Computed values

| crystal | space group | system | method | remark | result |
|---|---|---|---|---|---|
| V2AlC | P63/mmc | interstitial Sb | optB86b-vdW on r²SCAN geometries | not checked against measurements; it pushes an atom of Al off its site | dissolution energy of Sb, referenced to bulk Sb 4.10 eV |
| RuTi | Pm-3m | interstitial C atom, most stable site, C next to 2 Ru and 4 Ti, C taken from diamond | PBEsol on rescaled r²SCAN geometries | not checked against measurements | heat of solution without zero-point correction 1.46 eV |
| TiB2 | P6/mmm | K incorporated on the Ti sublattice | PBEsol on r²SCAN geometries | not checked against measurements; may not be converged with the cell's size | heat of solution of potassium (references: bulk K and bulk Ti) 9.53 eV |
| Ti3SiC2 | P63/mmc | La incorporated on the Ti sublattice, the lowest of the inequivalent sites | optB86b-vdW on r²SCAN geometries | not checked against measurements | heat of solution of lanthanum (references: bulk La and bulk Ti) 2.96 eV |